Calculated properties

[r²SCAN] platinum dialuminide (PtAl₂) (No. 225), N bound to the Al vacancy, N adjacent to 4 Al, after one Pt hops from its regular site into the Al vacancy (remark: not checked against measurements; a lower, broken-up form of the interstitial isn't counted): vacancy trapping energy of interstitial nitrogen neglecting zero-point energy (positive when trapping is favorable) = 0.92 eV, E_bind(N_i–vacancy) incl. ZPE (attraction positive) = 0.92 eV
[LAK] interstitial O in a stack of amorphous SiO2 between TaN(001) electrodes with 4.0 more O per nm², 8.3 Å from the electrode's outer plane at interface 1, in the amorphous SiO2, 8.0×10¹³ per cm² (remark: one site in one model; the defect moves or rebonds away from this site; includes a wider rearrangement of the stack; a lone defect's would differ; only one void was searched; not checked against measurements): formation energy at the Fermi energy of the electrode, using the O₂ molecule as the chemical potential reference = -3.61 eV
[HSE06 on r2SCAN geometries] glassy InGaZnO₄, O atom (bonded to 1 In, 1 Ga and 1 Zn; to 1 In, 1 Ga and 2 Zn without the defect; 2.68 Å from the defect) at an O vacancy (charge +2; the missing O was bonded to 3 In and 1 Ga; nearest metals Ga at 2.1 Å, In at 2.3 Å, In at 2.4 Å, In at 2.5 Å and Zn at 3.1 Å) (remark: such values missed their lab check; a learned potential made the glass; includes a lasting rearrangement of the glass): electric quadrupole coupling constant C_Q of the O-17 nucleus = 5.77 MHz
[HISS] an O vacancy with added S near the interface of amorphous HfO2 on amorphous In3GaZn2O8, 0.1 Å into the amorphous HfO2 from interface 1 (remark: one site in one model; a lower structure may be missing; includes a wider rearrangement of the stack; not checked against measurements): dissociation energy for release of a free S atom, defect charge q = +2 in both initial and final states = 1.06 eV, S binding energy with EF at the valence band edge of a-In₃GaZn₂O₈ (free-atom reference, positive = bound) = 5.00 eV, detachment energy of sulfur as a free atom when the Fermi level lies at midgap of amorphous In₃GaZn₂O₈ = 1.82 eV
[HSE06 (partly with r2SCAN force constants) + T-matrix and Boltzmann transport] alpha-gallium oxide, Ti atom occupying a Ga lattice site, +1 charge state, 1 × 10²⁰ defects per cm³, excluding scattering by free carriers, isotropic average (remark: the same calculation in r2SCAN missed its lab check on dopants that give free carriers): LTC at room temperature with the defect modelled solely by its mass difference ΔM = 14.6 W/(m K)
[transition-state theory on RPBE//r2SCAN+rVV10] H/GaN(0001̄), reaction GaCH3(g) + H* → GaH(CH3)* (insertion in a surface bond) at a surface N atom, H adatoms at 0.75 per surface atom, 1.05 nm² cell (remark: not checked against measurements): log10 of the rate in s⁻¹ per unoccupied site for gas-phase reactant at 1 Torr crossing the barrier at 700 °C = -0.8, log10 of the rate in s⁻¹ per unoccupied site for gas-phase reactant at 1 Torr crossing the barrier at 900 °C = -0.2, log10 of the rate in s⁻¹ per unoccupied site for gas-phase reactant at 1 Torr crossing the barrier at 1100 °C = 0.3, log₁₀ of the first-order rate constant for reaction from the adsorbed state, in s⁻¹, at 700 °C = 8.1, log₁₀ of the first-order rate constant for reaction from the adsorbed state, in s⁻¹, at 900 °C = 9.0, log₁₀ of the first-order rate constant for reaction from the adsorbed state, in s⁻¹, at 1100 °C = 9.6
[HSE06 on r2SCAN geometries] amorphous InGaZnO_x (In/Ga/Zn molar ratio 2/1/2), O atom (bonded to 2 Ga and 2 Zn; to 2 Ga and 1 Zn without the defect; 3.73 Å from the defect) at interstitial H (charge -1; as H on metal; nearest metals Ga at 1.7 Å, Ga at 1.8 Å, In at 2.7 Å, Zn at 3.0 Å and Ga at 3.3 Å) (remark: such values missed their lab check; a learned potential made the glass; usually not the lowest form at this charge): electric quadrupole coupling constant C_Q of the O-17 nucleus = -3.63 MHz
[HSE06 on r2SCAN geometries] aluminum phosphide (AlP) (No. 216), slip by 1/2[11̄0] on the (110) plane (remark: not checked against measurements): γus (normal relaxation only) = 1774 mJ/m²